Simulation summary

Formula	Space group	System	Method	Remark	Result	experiment
Au₆Ca₃Si₂Ge₄	Fmm2	-	DFT-LDA	-	density of electronic states g(E) within roughly 0.4 eV on either side of the Fermi level 0.300 states/eV per atom	-
lithium aluminum disulfide	I4̄2d	-	revTPSS	-	hole eff. mass (directional harmonic avg.) 0.734 mₑ	-
Pd5Ag	C2/m	-	HISS	-	density of electronic states g(E) within roughly 0.4 eV on either side of the Fermi level 0.737 states/eV per atom	-
platinum digermanide	Fm3̄m	(311) facet, 9.0 Å film	BLYP	doubtful: it includes the strain energy of another functional's geometry	E_surf 0.33 J/m2	-
Ru₂CaP₂	I4/mmm	-	hybrid DFT (HSE06)	-	density of electronic states g(E) within roughly 0.4 eV on either side of the Fermi level 0.218 states/eV per atom	-
Sn₂InCu	P4/mmm	(110) facet, 4.5 Å film	HSEsol	doubtful: it includes the strain energy of another functional's geometry	E_surf 0.57 J/m2	-
magnesium difluoride	Pbcn	-	WC	-	calculated minimum direct energy gap 7.090 eV	MgF2 (P42/mnm): band gap = 12.2 eV
IrHf₂Si₂	P4/mbm	(100) facet, 6.2 Å film	rev-vdW-DF2	-	work function Φ 4.34 eV	-